Within PET-OMAD-S (machine-learned potential), YScAlN3 (P3m1, trigonal) (+0.8% [1-100] uniaxial strain) is found to have a strain energy per atom of 0.615 meV/atom and a uniaxial normal stress (compression negative) of 2.149 GPa.
Within r²SCAN+D3(BJ)-ATM, stannite Cu2HgSnTe4 ((001) in-plane biaxial strain of +2.25%, no out-of-plane cell relaxation) is found to have a strain energy per atom of 9.702 meV/atom and a mean in-plane stress (negative in compression) of 2.202 GPa.
Within MACE-MPA-0 (machine-learned potential), GaAlN2 (Pmc21) (-3% biaxial strain in the (001) plane) is found to have a strain energy per atom of 28.28 meV/atom and a mean in-plane stress (negative in compression) of -14.41 GPa.
Sc2GaAlN4 (P2/m, monoclinic) (+2% strain along [100], no Poisson relaxation) was studied in PET-OMat-S (machine-learned potential), where its strain energy per atom equals 4.834 meV/atom and its uniaxial normal stress (compression negative) equals 7.409 GPa.